Simulation summary

According to PBEsol, LaTa3O9 (C2/m, #12) (+0.8% [001] uniaxial strain) (remark: doubtful) has an average electron effective mass of 0.46 m0.
At the PBE+D3(BJ) level, SnSiO4 (P6_3, #173) shows an average electron effective mass of 0.59 m0.